Relaxed structures from a DFT study of these cases:
- an O vacancy with added N near the interface of monoclinic HfO2(001) on amorphous SiO2
- an O vacancy near the interface of monoclinic HfO2(001) on amorphous SiO2

They can include metastable forms and reference structures, such as a clean host or a free molecule. Learned potentials proposed many of the starting structures, and made any amorphous part.

A periodic cell (Hf50NO177Si39, charge +2, net moment 1 μB), relaxed in r2SCAN:
267
Lattice="11.4649 0 0 0.1224 11.5557 0 0 0 26.6217" pbc="T T T"
O 0.54 4.074 0.037
O 10.483 1.841 0.097
O 2.888 8.634 0.079
O 7.938 8.836 0.115
O 3.437 11.311 0.086
O 1.193 6.723 0.204
O 6.131 4.152 0.299
O 2.779 2.284 0.506
O 9.638 5.282 0.529
O 0.589 9.295 0.495
O 7.441 0.247 0.624
O 5.484 6.993 0.729
Hf 5.67 11.39 0.662
Hf 3.572 6.766 0.889
Hf 9.998 9.001 0.96
Hf 0.777 2.219 1.201
Hf 7.747 4.482 1.226
Hf 9.121 0.772 1.384
Hf 4.705 3.18 1.364
Hf 2.397 10.081 1.533
Hf 0.131 5.569 1.563
O 3.595 4.9 1.746
Hf 6.825 7.983 1.668
O 1.178 0.294 1.772
O 8.292 2.675 1.81
O 5.841 9.712 1.89
O 10.634 7.343 2.011
O 5.46 1.439 2.365
O 10.123 10.675 2.405
O 0.902 3.756 2.531
O 7.744 6.149 2.467
O 3.277 8.327 2.563
O 10.806 1.732 2.734
O 8.612 8.651 2.726
O 6.284 4.014 2.82
O 3.841 10.944 2.78
O 1.636 6.245 2.854
O 3.523 2.834 3.22
O 10.312 5.091 3.226
O 8.13 0.536 3.283
O 1.229 9.708 3.263
O 5.876 7.555 3.492
Hf 0.317 11.53 3.632
Hf 7.132 2.273 3.657
Hf 2.61 4.6 3.681
Hf 9.489 6.942 3.695
Hf 4.82 9.32 3.731
Hf 3.965 1.034 4.002
Hf 10.852 3.334 4.129
Hf 1.758 7.912 4.112
Hf 8.656 10.281 4.08
Hf 6.307 5.669 4.157
O 1.927 0.758 4.402
O 8.847 3.011 4.511
O 4.309 5.374 4.484
O 6.643 9.998 4.461
O 11.216 7.516 4.588
O 5.856 1.279 5.035
O 1.293 3.611 5.092
O 8.208 5.898 5.13
O 10.531 10.516 5.054
O 3.635 8.21 5.17
O 11.132 1.436 5.334
O 6.586 3.745 5.38
O 8.934 8.355 5.384
O 4.356 10.687 5.357
O 2.053 6.051 5.454
O 3.585 2.019 5.893
O 1.348 8.964 5.912
O 8.261 11.273 5.932
O 10.488 4.367 5.966
O 5.948 6.559 6.071
Hf 1.584 1.7 6.247
Hf 8.472 4.026 6.321
Hf 10.84 8.593 6.332
Hf 6.267 10.922 6.281
Hf 3.925 6.33 6.369
Hf 9.883 0.385 6.689
Hf 5.323 2.691 6.677
Hf 3.091 9.62 6.728
Hf 0.758 5.033 6.774
Hf 7.699 7.316 6.78
O 8.967 2.215 7.149
O 4.346 4.477 7.126
O 6.693 9.083 7.113
O 2.129 11.417 7.056
O 11.332 6.841 7.282
O 6.203 1.009 7.668
O 1.631 3.317 7.696
O 10.853 10.251 7.661
O 8.574 5.617 7.802
O 3.982 7.926 7.798
O 0.074 1.246 7.94
O 6.997 3.597 7.985
O 9.335 8.164 8.038
O 4.765 10.485 7.956
O 2.446 5.861 8.104
O 8.809 0.064 8.531
O 4.257 2.363 8.525
O 1.942 9.239 8.491
O 11.142 4.668 8.653
O 6.657 7.001 8.717
Hf 7.884 1.835 8.887
Hf 3.333 4.133 8.903
Hf 5.658 8.775 8.937
Hf 1.052 11.067 8.856
Hf 10.242 6.5 9.078
Hf 4.671 0.546 9.284
Hf 0.107 2.816 9.311
Hf 7.132 5.16 9.396
Hf 2.453 7.54 9.437
Hf 9.35 9.803 9.355
O 2.687 0.16 9.684
O 7.348 9.568 9.723
O 5.072 4.853 9.839
O 9.604 2.411 9.898
O 0.516 7.058 10.004
O 2.032 3.027 10.232
O 11.243 10.085 10.239
O 6.531 0.829 10.284
O 0.432 0.934 10.538
O 7.297 3.28 10.53
O 8.975 5.373 10.47
O 4.437 7.659 10.453
O 5.077 10.155 10.573
O 9.617 7.965 10.699
O 2.78 5.535 10.818
O 4.263 1.583 11.11
O 2.167 8.773 11.072
O 8.921 10.945 11.151
O 11.268 3.756 11.26
Hf 2.289 1.026 11.538
O 6.736 6.064 11.513
Hf 9.201 3.602 11.611
Hf 4.774 5.907 11.561
Hf 7.008 10.486 11.6
Hf 0.096 8.385 11.696
Hf 6.068 2.221 11.779
Hf 1.619 4.255 11.821
Hf 10.563 0.01 11.86
Hf 3.879 9.303 11.977
Hf 8.385 7.091 12.286
O 7.405 8.735 12.352
O 2.992 10.96 12.351
O 4.765 3.94 12.597
O 9.563 1.659 12.816
O 10.916 9.89 12.768
O 7.132 0.716 12.871
O 2.474 2.739 12.893
O 7.536 3.125 13.032
O 10.424 7.018 12.981
O 0.688 0.681 13.134
O 3.907 7.227 13.112
O 1.309 7.663 13.116
O 9.626 4.678 13.234
O 5.434 10.436 13.156
O 4.766 1.55 13.644
Si 3.92 2.963 13.623
N 0.75 5.083 13.575
Si 8.17 1.756 13.664
O 2.057 5.398 13.859
Si 2.496 7.085 13.931
Si 10.566 5.728 13.986
O 8.26 6.887 14.322
Si 5.161 11.548 14.307
O 1.584 10 14.455
Si 0.828 11.454 14.553
O 3.728 3.496 15.086
O 3.904 11.054 15.143
O 10.787 11.187 15.135
O 8.133 1.753 15.278
O 6.158 0.234 15.421
O 2.462 7.675 15.428
O 8.998 9.17 15.44
O 10.642 5.502 15.57
O 1.572 0.686 15.701
Si 8.313 7.706 15.716
Si 1.599 9.029 15.764
Si 10.307 9.903 16.032
O 11.506 8.789 16.082
Si 6.837 1.433 16.265
O 5.902 2.774 16.376
O 6.848 7.872 16.351
Si 2.901 11.356 16.37
Si 4.545 3.677 16.484
O 4.723 5.279 16.599
O 9.141 6.974 16.93
O 2.339 9.918 16.907
Si 10.376 5.962 17.128
O 3.545 0.599 17.522
O 10.035 10.438 17.509
O 3.539 3.206 17.64
O 0.265 6.678 17.616
O 4.669 7.792 17.626
O 7.169 0.875 17.736
Si 6.201 8.35 17.754
O 6.482 9.929 17.843
Si 4.279 6.229 17.858
O 10.104 4.792 18.243
O 2.719 6.089 18.171
Si 3.138 1.872 18.454
O 1.563 1.776 18.745
Si 7.047 11.149 18.747
Si 1.305 6.455 18.833
O 5.15 5.635 19.082
O 6.769 7.694 19.138
Si 10.047 10.684 19.099
O 10.796 0.442 19.426
O 8.469 10.845 19.482
Si 10.789 4.462 19.723
O 1.415 7.812 19.67
O 4.035 1.857 19.773
O 0.741 5.252 19.753
O 5.871 11.384 19.826
Si 0.423 1.536 19.881
O 10.777 9.449 19.861
O 11.06 2.906 19.99
Si 6.235 6.415 19.985
O 7.468 5.448 20.313
Si 0.748 9.012 20.495
O 1.824 10.232 20.475
Si 4.848 0.829 20.717
O 9.873 4.929 20.971
O 1.19 1.084 21.255
O 5.468 6.775 21.38
O 5.955 1.676 21.523
O 3.689 0.071 21.594
Si 8.39 5.033 21.575
Si 2.206 11.317 21.63
O 5.272 4.156 21.935
O 0.534 8.559 22.039
O 7.812 3.612 22.171
Si 6.315 2.992 22.371
Si 5.053 5.667 22.49
O 8.326 6.214 22.706
O 3.559 5.78 23.039
O 1.72 10.659 23.058
Si 0.756 9.367 23.418
O 6.003 5.824 23.795
O 6.082 2.483 23.905
Si 7.388 6.594 23.988
O 10.788 9.816 23.996
O 10.105 0.704 24.333
O 1.708 4.695 24.34
O 7.103 8.153 24.265
O 11.247 2.978 24.397
Si 3.231 5.164 24.509
O 8.273 10.404 24.507
O 3.535 1.416 24.575
O 1.349 8.4 24.576
O 10.699 5.487 24.752
Si 9.797 10.769 24.813
Si 4.815 2.421 24.884
O 4.135 3.876 24.923
Si 0.337 4.355 25.045
Si 11.084 1.613 25.193
O 8.121 6.003 25.321
Si 7.268 9.4 25.293
O 1.118 1.067 25.673
O 3.471 6.226 25.652
O 5.931 10.179 25.718
Si 9.67 6.191 25.771
Si 2.758 1.082 25.96
O 10.131 7.699 26.011
Si 1.389 8.203 26.172
O 5.213 1.814 26.363
O 9.962 10.771 26.438

A periodic cell (Hf50NO177Si39, charge +3), relaxed in r2SCAN:
267
Lattice="11.4649 0 0 0.1224 11.5557 0 0 0 26.6217" pbc="T T T"
O 0.529 4.087 0.015
O 10.452 1.872 0.071
O 2.877 8.639 0.076
O 7.923 8.869 0.111
O 3.404 11.308 0.066
O 1.184 6.725 0.202
O 6.066 4.143 0.253
O 2.741 2.28 0.477
O 0.571 9.306 0.48
O 7.414 0.279 0.595
O 9.649 5.277 0.567
Hf 5.645 11.406 0.623
O 5.48 6.981 0.724
Hf 3.561 6.775 0.872
Hf 9.977 9.023 0.944
Hf 0.745 2.242 1.175
Hf 7.689 4.52 1.167
Hf 4.655 3.183 1.331
Hf 9.095 0.806 1.355
Hf 2.375 10.098 1.518
Hf 0.117 5.583 1.554
Hf 6.808 8.007 1.65
O 3.556 4.909 1.724
O 1.15 0.314 1.752
O 8.252 2.717 1.764
O 5.806 9.729 1.856
O 10.619 7.368 1.991
O 5.434 1.464 2.338
O 7.729 6.17 2.443
O 10.097 10.707 2.387
O 0.882 3.774 2.517
O 3.257 8.351 2.551
O 10.774 1.76 2.708
O 8.59 8.681 2.699
O 6.252 4.053 2.777
O 1.623 6.275 2.84
O 3.816 10.972 2.76
O 3.497 2.855 3.2
O 10.317 5.133 3.239
O 8.104 0.576 3.252
O 1.211 9.739 3.256
O 5.864 7.589 3.475
Hf 0.175 0.004 3.602
Hf 7.101 2.311 3.615
Hf 2.593 4.628 3.653
Hf 9.471 6.974 3.666
Hf 4.797 9.35 3.703
Hf 3.944 1.06 3.977
Hf 8.633 10.318 4.046
Hf 10.826 3.361 4.104
Hf 6.293 5.698 4.124
Hf 1.74 7.939 4.092
O 1.902 0.792 4.385
O 6.619 10.041 4.431
O 8.817 3.052 4.476
O 4.292 5.407 4.455
O 11.193 7.577 4.554
O 5.83 1.321 5.008
O 10.511 10.546 5.032
O 1.274 3.638 5.083
O 8.191 5.933 5.112
O 3.615 8.248 5.147
O 11.108 1.47 5.31
O 6.558 3.789 5.346
O 8.9 8.394 5.344
O 4.333 10.724 5.329
O 2.031 6.079 5.413
O 3.559 2.058 5.876
O 10.467 4.382 5.949
O 1.334 8.977 5.925
O 8.244 11.316 5.899
O 5.93 6.604 6.043
Hf 1.563 1.735 6.22
Hf 6.247 10.971 6.24
Hf 8.448 4.068 6.282
Hf 3.905 6.375 6.326
Hf 10.81 8.65 6.282
Hf 5.283 2.755 6.647
Hf 9.865 0.434 6.652
Hf 0.753 5.053 6.724
Hf 7.672 7.362 6.743
Hf 3.079 9.664 6.704
O 2.096 11.45 7.026
O 8.925 2.251 7.111
O 4.331 4.541 7.114
O 6.687 9.136 7.095
O 11.283 6.852 7.2
O 6.18 1.07 7.635
O 10.842 10.309 7.633
O 1.629 3.357 7.703
O 8.551 5.655 7.79
O 3.973 7.967 7.758
O 0.059 1.312 7.926
O 4.752 10.539 7.916
O 6.963 3.656 7.956
O 2.414 5.926 8.039
O 9.328 8.22 7.978
O 8.766 0.103 8.492
O 4.247 2.438 8.512
O 1.994 9.32 8.534
O 11.107 4.69 8.609
O 6.644 7.041 8.698
Hf 7.823 1.873 8.821
Hf 1.049 11.126 8.832
Hf 3.309 4.208 8.906
Hf 10.223 6.51 8.944
Hf 5.632 8.82 8.903
Hf 4.652 0.607 9.246
Hf 0.163 2.877 9.3
Hf 9.351 9.87 9.284
Hf 7.054 5.198 9.383
Hf 2.47 7.559 9.392
O 2.66 0.289 9.643
O 7.368 9.519 9.747
O 9.599 2.449 9.837
O 5.056 4.901 9.861
O 0.482 7.105 9.883
O 6.53 0.843 10.243
O 11.238 10.103 10.19
O 1.992 3.197 10.299
O 4.383 7.729 10.389
O 0.41 0.999 10.537
O 7.295 3.291 10.483
O 8.915 5.419 10.531
O 5.092 10.221 10.494
O 2.774 5.596 10.649
O 9.618 7.976 10.596
O 4.276 1.643 11.063
O 8.937 10.975 11.111
O 2.069 8.736 11.166
O 11.228 3.895 11.254
Hf 2.278 1.168 11.515
Hf 9.22 3.537 11.455
O 6.639 6.189 11.522
Hf 7.01 10.547 11.546
Hf 4.649 5.918 11.625
Hf 0.114 8.252 11.631
Hf 6.066 2.251 11.768
Hf 10.73 11.485 11.826
Hf 1.564 4.536 11.916
Hf 3.852 9.418 11.904
Hf 8.357 7.221 11.973
O 2.973 11.075 12.285
O 7.496 8.835 12.435
O 4.942 3.877 12.535
O 9.63 1.642 12.739
O 1.236 6.752 12.67
O 10.93 9.748 12.682
O 7.162 0.796 12.825
O 2.457 2.868 12.843
O 7.728 3.214 12.985
O 10.151 6.998 13.044
O 3.887 7.6 12.978
O 5.435 10.523 13.047
O 0.68 0.593 13.131
O 3.08 5.297 13.3
O 10.078 4.458 13.486
O 4.715 1.584 13.591
Si 8.25 1.78 13.604
Si 3.919 3.078 13.572
N 11.288 4.907 13.595
Si 2.589 6.814 13.61
Si 5.009 0.04 14.235
O 1.574 9.758 14.259
Si 10.112 6.055 14.428
Si 0.829 11.238 14.464
O 8.59 6.563 14.837
O 10.768 10.971 15.002
O 3.793 3.46 15.088
O 2.238 7.341 15.091
O 3.911 10.993 15.06
O 8.182 1.727 15.217
O 6.159 0.228 15.332
Si 1.591 8.758 15.56
O 1.513 0.365 15.706
O 8.97 9.059 15.71
O 10.704 5.56 15.855
O 11.492 8.585 15.943
Si 8.416 7.589 16.134
Si 10.375 9.791 16.053
Si 6.892 1.366 16.21
Si 2.905 11.093 16.317
O 5.969 2.699 16.385
Si 4.575 3.543 16.501
O 6.887 7.633 16.545
O 4.762 5.126 16.734
O 2.435 9.564 16.686
O 9.277 7.006 17.379
Si 10.515 5.963 17.455
O 10.393 10.451 17.498
O 3.451 0.295 17.551
O 7.258 0.741 17.648
O 3.544 2.937 17.565
O 4.668 7.656 17.727
O 6.46 9.843 17.803
O 0.43 6.659 17.865
Si 6.172 8.265 17.869
Si 4.372 6.07 18
Si 3.138 1.638 18.426
O 2.84 5.873 18.407
O 10.241 4.756 18.503
Si 7.136 11.037 18.687
O 1.574 1.638 18.784
Si 1.47 6.366 19.075
Si 10.2 10.597 19.097
O 5.347 5.544 19.17
O 6.774 7.732 19.28
O 8.585 10.656 19.327
O 10.826 0.372 19.607
O 4.095 1.656 19.702
O 10.94 9.335 19.803
O 6.043 11.306 19.84
O 1.66 7.745 19.853
Si 0.503 1.45 19.993
Si 10.915 4.402 19.981
O 0.848 5.22 20.026
Si 6.347 6.401 20.103
O 11.186 2.839 20.166
O 7.637 5.515 20.436
Si 0.881 8.967 20.541
O 1.933 10.204 20.517
Si 4.96 0.731 20.7
O 9.977 4.844 21.218
O 1.335 1.034 21.337
O 6.019 1.668 21.47
O 5.531 6.751 21.465
O 3.958 11.538 21.631
Si 8.464 5.005 21.73
Si 2.346 11.261 21.689
O 5.288 4.134 21.931
O 0.554 8.573 22.074
O 7.821 3.586 22.244
Si 6.321 2.961 22.369
Si 5.065 5.625 22.53
O 8.356 6.158 22.883
O 3.556 5.766 23.025
O 1.842 10.605 23.109
Si 0.804 9.371 23.448
O 6.025 2.437 23.884
O 5.982 5.743 23.865
O 10.855 9.875 24.022
Si 7.343 6.542 24.1
O 10.046 0.733 24.318
O 1.647 4.776 24.314
O 7.05 8.106 24.318
O 11.249 2.985 24.368
O 3.483 1.391 24.549
Si 3.189 5.169 24.492
O 8.291 10.345 24.461
O 1.347 8.358 24.584
O 10.615 5.465 24.758
Si 9.792 10.782 24.796
Si 4.755 2.403 24.853
O 4.056 3.849 24.891
Si 0.299 4.371 25.027
Si 11.049 1.627 25.167
Si 7.258 9.398 25.279
O 8.047 5.981 25.476
O 3.467 6.217 25.643
O 1.071 1.054 25.654
O 5.931 10.206 25.68
Si 9.637 6.184 25.812
Si 2.708 1.07 25.937
O 10.093 7.699 26.006
Si 1.378 8.204 26.177
O 5.162 1.81 26.335
O 9.934 10.797 26.425

A periodic cell (Hf50NO177Si39, charge +3), relaxed in r2SCAN:
267
Lattice="11.4649 0 0 0.1224 11.5557 0 0 0 26.6217" pbc="T T T"
O 0.527 4.061 0.019
O 10.47 1.824 0.064
O 2.888 8.623 0.056
O 7.937 8.843 0.098
O 3.429 11.296 0.07
O 1.2 6.704 0.207
O 6.094 4.138 0.279
O 2.764 2.269 0.485
O 9.648 5.264 0.549
O 0.589 9.278 0.477
O 7.441 0.25 0.593
Hf 5.67 11.387 0.612
O 5.493 6.984 0.705
Hf 3.579 6.763 0.857
Hf 9.991 9.004 0.931
Hf 0.761 2.222 1.173
Hf 7.716 4.497 1.189
Hf 4.677 3.171 1.337
Hf 9.111 0.787 1.355
Hf 0.123 5.565 1.55
Hf 2.387 10.077 1.506
Hf 6.82 7.995 1.642
O 1.161 0.293 1.75
O 3.579 4.905 1.734
O 8.278 2.695 1.791
O 5.823 9.72 1.86
O 10.627 7.346 1.994
O 5.452 1.449 2.352
O 7.736 6.161 2.443
O 10.109 10.691 2.378
O 0.892 3.758 2.518
O 3.263 8.335 2.542
O 10.791 1.746 2.713
O 8.601 8.669 2.703
O 6.276 4.031 2.804
O 3.821 10.954 2.765
O 1.618 6.252 2.854
O 3.505 2.839 3.197
O 10.308 5.105 3.234
O 1.216 9.72 3.249
O 8.119 0.556 3.26
O 5.867 7.572 3.47
Hf 7.122 2.29 3.633
Hf 0.306 11.541 3.599
Hf 2.603 4.611 3.653
Hf 9.478 6.957 3.665
Hf 4.808 9.337 3.7
Hf 3.962 1.046 3.972
Hf 10.838 3.345 4.112
Hf 6.299 5.687 4.129
Hf 1.742 7.925 4.086
Hf 8.642 10.3 4.05
O 1.915 0.781 4.38
O 6.628 10.035 4.442
O 8.832 3.015 4.522
O 4.299 5.382 4.475
O 11.197 7.549 4.567
O 5.842 1.31 5.027
O 10.513 10.537 5.033
O 1.281 3.628 5.086
O 8.196 5.92 5.109
O 3.617 8.235 5.14
O 11.118 1.455 5.315
O 4.34 10.714 5.329
O 6.57 3.781 5.385
O 2.037 6.068 5.435
O 8.911 8.388 5.351
O 3.576 2.054 5.872
O 1.333 8.975 5.912
O 8.248 11.322 5.923
O 10.482 4.379 5.967
O 5.932 6.599 6.038
Hf 1.585 1.722 6.205
Hf 6.248 10.978 6.248
Hf 8.462 4.063 6.308
Hf 3.913 6.363 6.335
Hf 10.817 8.631 6.292
Hf 9.865 0.427 6.658
Hf 5.291 2.749 6.673
Hf 0.759 5.058 6.745
Hf 7.675 7.361 6.737
Hf 3.079 9.653 6.689
O 2.104 11.439 7.026
O 6.683 9.14 7.088
O 8.997 2.278 7.207
O 4.327 4.535 7.155
O 11.298 6.849 7.234
O 10.831 10.299 7.635
O 6.202 1.081 7.674
O 1.618 3.339 7.708
O 8.55 5.666 7.771
O 3.968 7.966 7.755
O 0.07 1.277 7.901
O 4.742 10.547 7.917
O 6.988 3.633 7.998
O 9.328 8.211 7.998
O 2.411 5.911 8.067
O 4.201 2.426 8.514
O 1.973 9.298 8.506
O 8.822 0.14 8.555
O 11.107 4.686 8.684
O 6.625 7.046 8.66
Hf 1.054 11.092 8.834
Hf 7.868 1.893 8.901
Hf 3.28 4.201 8.927
Hf 5.633 8.826 8.895
Hf 10.218 6.512 8.992
Hf 0.072 2.804 9.219
Hf 4.644 0.603 9.252
Hf 9.353 9.852 9.306
Hf 7.045 5.227 9.363
Hf 2.48 7.566 9.405
O 2.626 0.303 9.655
O 7.369 9.519 9.723
O 5.043 4.915 9.837
O 0.511 7.062 9.944
O 9.626 2.63 10.027
O 11.235 10.11 10.208
O 6.512 0.838 10.264
O 1.691 3.337 10.401
O 4.395 7.739 10.384
O 0.358 1.016 10.524
O 8.91 5.423 10.453
O 5.094 10.233 10.493
O 7.194 3.307 10.57
O 9.65 7.951 10.645
O 2.84 5.611 10.67
O 4.191 1.694 11.033
O 2.087 8.815 11.114
O 8.924 10.948 11.133
O 6.672 6.166 11.428
Hf 2.219 1.21 11.524
Hf 4.715 5.946 11.612
Hf 7.026 10.421 11.59
Hf 8.869 3.641 11.706
Hf 0.148 8.278 11.662
Hf 5.993 2.126 11.807
Hf 10.694 11.508 11.838
Hf 3.84 9.468 11.894
Hf 1.708 4.712 12.049
Hf 8.424 7.054 12.051
O 11.044 4.198 12.207
O 2.968 11.143 12.298
O 7.485 8.706 12.404
O 4.934 3.858 12.522
O 1.451 6.882 12.653
O 10.929 9.786 12.702
O 9.542 1.707 12.779
O 7.155 0.605 12.872
O 2.475 2.936 12.858
O 10.467 6.912 12.972
O 4.018 7.69 13.001
O 0.656 0.666 13.118
O 7.45 2.997 13.108
O 8.801 5.114 13.127
O 5.414 10.478 13.061
N 11.306 4.92 13.232
O 3.205 5.39 13.367
O 4.712 1.548 13.572
Si 3.947 3.066 13.585
Si 8.169 1.632 13.671
Si 2.726 6.935 13.662
Si 5.006 0.002 14.246
Si 9.844 5.862 14.172
O 1.565 9.839 14.271
Si 0.846 11.33 14.47
O 8.679 6.996 14.615
O 10.795 11.091 15.037
O 3.784 3.4 15.107
O 2.309 7.462 15.122
O 3.9 10.967 15.055
O 8.18 1.626 15.28
O 6.112 0.227 15.375
O 10.399 5.284 15.593
Si 1.588 8.85 15.584
O 1.565 0.475 15.676
O 8.965 9.299 15.862
Si 8.48 7.763 16.05
O 11.499 8.703 15.995
Si 10.421 9.937 16.131
Si 6.857 1.357 16.255
Si 2.918 11.163 16.318
O 5.971 2.716 16.391
Si 4.577 3.557 16.51
O 6.95 7.709 16.491
O 4.761 5.149 16.664
O 2.409 9.664 16.722
Si 10.438 5.8 17.182
O 9.336 6.987 17.186
O 3.507 0.378 17.518
O 0.439 6.401 17.472
O 3.561 3.004 17.62
O 4.692 7.679 17.625
O 10.501 10.6 17.573
O 7.189 0.773 17.709
Si 6.193 8.28 17.812
O 6.434 9.866 17.802
Si 4.354 6.11 17.916
O 10.163 4.689 18.345
O 2.816 5.951 18.291
Si 3.148 1.677 18.441
Si 7.09 11.043 18.71
O 1.578 1.612 18.775
Si 1.367 6.382 18.809
O 5.278 5.566 19.117
O 6.755 7.719 19.231
Si 10.168 10.685 19.153
O 8.552 10.692 19.323
O 1.419 7.821 19.51
O 10.766 0.458 19.695
O 4.081 1.663 19.733
Si 10.861 4.43 19.837
O 0.753 5.31 19.842
O 10.829 9.419 19.91
O 6 11.276 19.87
Si 0.506 1.487 19.999
O 11.244 2.906 20.124
Si 6.294 6.398 20.052
O 7.561 5.481 20.379
Si 0.82 8.96 20.469
O 1.898 10.18 20.473
Si 4.93 0.713 20.724
O 9.925 4.864 21.077
O 1.337 1.032 21.33
O 5.489 6.74 21.424
O 5.995 1.637 21.501
O 3.923 11.501 21.628
Si 8.433 4.998 21.651
Si 2.311 11.228 21.659
O 5.284 4.116 21.92
O 0.637 8.462 22.005
O 7.822 3.574 22.195
Si 6.324 2.95 22.361
Si 5.058 5.614 22.504
O 8.351 6.153 22.807
O 3.555 5.736 23.023
O 1.801 10.555 23.067
Si 0.797 9.287 23.387
O 5.992 5.75 23.825
O 6.06 2.447 23.891
O 10.823 9.777 23.928
Si 7.364 6.537 24.045
O 10.119 0.664 24.289
O 1.673 4.714 24.326
O 7.073 8.1 24.286
O 11.245 2.954 24.373
Si 3.207 5.141 24.493
O 8.301 10.34 24.451
O 3.519 1.382 24.554
O 1.338 8.319 24.567
O 10.647 5.449 24.748
Si 9.825 10.72 24.756
Si 4.79 2.395 24.86
O 4.092 3.84 24.912
Si 0.31 4.337 25.026
Si 11.076 1.584 25.16
Si 7.275 9.38 25.262
O 8.076 5.97 25.41
O 3.473 6.203 25.633
O 1.106 1.043 25.657
O 5.947 10.184 25.676
Si 9.652 6.166 25.786
Si 2.741 1.061 25.94
O 10.116 7.677 26.001
Si 1.387 8.178 26.162
O 5.192 1.797 26.344
O 9.973 10.741 26.386
